First-principles data

Calculations on an added F atom (bonded to 1 Ga at 1.91 Å and 1 In at 2.20 Å with an angle of 154°; 6.4 Å into the amorphous InGaZnO4 from the interface) at an O vacancy with added F (charge +1; 6.4 Å into the amorphous InGaZnO4 from the interface) in a stack of a-SiO2 on a-InGaZnO4 with HSE (remark: one small model of the interface) yield an intrinsic-atomic-orbital (IAO) charge of F (ground state) of -0.52 e.
Calculations on an added F atom (bonded to 1 Al at 1.80 Å and 1 In at 2.12 Å with an angle of 128°; 0.8 Å into the amorphous In3GaZn2O8 from the interface) at an O vacancy with added 2 F (charge 0; 0.7 Å into the amorphous In3GaZn2O8 from the interface) in a stack of a-Al2O3 on a-In3GaZn2O8 with HSE (remark: one small model of the interface) yield an intrinsic-atomic-orbital (IAO) charge of F (ground state) of -0.52 e.